First-principles data

Calculations on an O atom (bonded to 1 In, 1 Ga and 2 Zn; 3.04 Å from the defect) at an O vacancy (charge 0; the missing O was bonded to 1 Ga and 2 Zn; nearest metals Ga at 1.4 Å, Zn at 1.8 Å, Zn at 1.9 Å, Ga at 2.9 Å and Ga at 3.0 Å) in amorphous InGaZnO4 quenched at 3 K/ps with r2SCAN meta-GGA (remark: such values missed their lab check; a learned potential made the glass) yield a ¹⁷O quadrupolar coupling constant C_Q of -0.70 MHz and an asymmetry parameter of the nuclear quadrupole interaction of 0.46.
Calculations on an O atom (of a hydroxyl; neighbours Ga at 1.89 Å (which has 4 O), Zn at 2.10 Å (4 O); H at 0.970 Å; 0.97 Å from the defect) at interstitial H (charge +1; as a hydroxyl; nearest metals Ga at 2.3 Å, Zn at 2.4 Å, Ga at 3.3 Å, Zn at 3.3 Å and Zn at 3.4 Å) in amorphous In-Ga-Zn oxide (In:Ga:Zn = 1:3:2) with LAK on r2SCAN geometries (remark: such values missed their lab check; a learned potential made the glass; the sign means little, as η is near 1) yield a ¹⁷O quadrupolar coupling constant C_Q of -6.96 MHz and an asymmetry parameter of the nuclear quadrupole interaction of 0.94.
Calculations on an O atom (bonded to 3 In; 2.88 Å from the defect) at an O vacancy (charge 0; the missing O was bonded to 3 In; nearest metals In at 1.7 Å, In at 2.0 Å, In at 2.1 Å, In at 3.7 Å and In at 3.7 Å) in amorphous In-Ga oxide (In:Ga = 3:1) with LAK on r2SCAN geometries (remark: such values missed their lab check; a learned potential made the glass; the structure isn't a minimum in HSE06; it may ionize in a larger cell) yield a ¹⁷O quadrupolar coupling constant C_Q of 5.71 MHz.